Pt3Rb2O8 [C2/m]
functional: r2SCAN+rVV10
remark: the magnetic order is undecided
largest atom-resolved magnetic moment: 0.22 μB
J_s: 0.00 T
magnitude of the spin polarisation of the Fermi-level density of states: 0.0 %
energy of the lowest non-ferromagnetic order relative to the ferromagnetic state: -1 meV per magnetic atom

Tl8Rb2S5 [C2]
functional: r2SCAN+rVV10
volume per atom: 30.0 Å3/atom